DFT results

* a free-standing (011) film of 8 cation layers cut from polar orthorhombic (Pca21) HfO2, polar axis c, with 3 HCl taken up on each face per 37 Å² cell: r2SCAN+rVV10 (remark: not checked against measurements; includes the effect of the field from its faces' net charge; it may have no barrier to the lower form; only metastable) surface excess energy per unit area relative to the parent crystal and gaseous HCl at 0 K, averaged over both sides 0.074 J m⁻², energy with respect to the bulk monoclinic (P21/c) phase and isolated HCl at 0 K 66.2 meV per cation, ΔE above the lowest-energy configuration found for the same film 18 meV per cation